{"formula": "L12 AuCu3", "sg": "Pm-3m", "case": "(311) surface, 6.7 Å film", "xc": "r²SCAN", "density of states within about 0.2 eV of the Fermi energy [states/eV per atom]": 0.273}
{"formula": "AgAu3", "sg": "I4/mmm", "case": "(100) surface plane, 8.1 Å film", "xc": "r²SCAN+SOC", "remark": "doubtful", "density of states within about 0.2 eV of the Fermi energy [states/eV per atom]": 0.335}
{"formula": "Al3NiCa3Si2", "sg": "P-62m", "case": "(10-10) surface plane, 17.7 Å film", "xc": "BLYP", "density of states within about 0.2 eV of the Fermi energy [states/eV per atom]": 0.566}
{"formula": "In3CoSc3Ge2", "sg": "P-62m", "case": "(10-10) surface plane, 18.2 Å film", "xc": "optPBE-vdW", "density of states within about 0.2 eV of the Fermi energy [states/eV per atom]": 0.417}
{"formula": "Ir2ZrSi", "sg": "Cmcm", "case": "(001) surface plane, 10.3 Å film", "xc": "v2-sregTM", "density of states within about 0.2 eV of the Fermi energy [states/eV per atom]": 0.631}
{"formula": "InTi2S", "sg": "R3m", "case": "(11-20) surface plane, 8.4 Å film", "xc": "PBEsol", "density of states within about 0.2 eV of the Fermi energy [states/eV per atom]": 0.881}
{"formula": "Zn3AuPt2", "sg": "P4/mmm", "case": "(110) surface plane, 4.0 Å film", "xc": "HSE06", "density of states within about 0.2 eV of the Fermi energy [states/eV per atom]": 0.326}
{"formula": "Ir2NpSi2", "sg": "P4/nmm", "xc": "r²SCAN", "remark": "not the ground state", "density of states within about 0.2 eV of the Fermi energy [states/eV per atom]": 0.727, "near-E_F spin polarization [%]": 45.73, "largest on-site spin moment [μ_B]": 3.523}